Calculated properties

Cu self-diffusion along the coincidence interface of Cu(111) with two sheets of 2H-MoS2, 19:12 lattice match, 6.6° rotation, strains of -0.2% and -0.2% in MoS2 / r2SCAN+rVV10 (remark: the same calculation in r2SCAN missed its lab check; an idealized interface) / migration activation energy of Cu monovacancies along [-101]: 0.81 eV / migration activation energy of Cu monovacancies along [1-21]: 0.81 eV / self-interstitial migration barrier along [-101] (Cu): 0.99 eV / self-interstitial migration barrier along [1-21] (Cu): 0.99 eV
self-diffusion along the (210)[001] Σ5 symmetric tilt grain boundary of fcc Cu / DFT (PBEsol) (remark: the same calculation in r2SCAN missed its lab check) / migration activation energy of Cu monovacancies along [001]: 0.30 eV / migration activation energy of Cu monovacancies along [1-20]: 0.32 eV / self-interstitial migration barrier along [001] (Cu): 0.50 eV / self-interstitial migration barrier along [1-20] (Cu): 0.76 eV
Cu self-diffusion along the coincidence interface of Cu(001) with TiN(001), matched at 13:9 surface cells, rotated by 33.7°, TiN strained by 1.5% and 1.5% / DFT (r2SCAN) (remark: this method missed its lab check; an idealized interface) / migration activation energy of Cu monovacancies along [110]: 0.47 eV / migration activation energy of Cu monovacancies along [-110]: 0.47 eV / self-interstitial migration barrier along [110] (Cu): 0.66 eV / self-interstitial migration barrier along [-110] (Cu): 0.66 eV
Cu self-diffusion along the coincidence interface of Cu(111) with O-terminated α-quartz SiO2(0001), 4:1 lattice match, 0° rotation, strains of 2.8% and 2.8% in SiO2 / RPBE (remark: the same calculation in r2SCAN missed its lab check; an idealized interface) / migration activation energy of Cu monovacancies along [-101]: 0.60 eV / migration activation energy of Cu monovacancies along [1-21]: 0.60 eV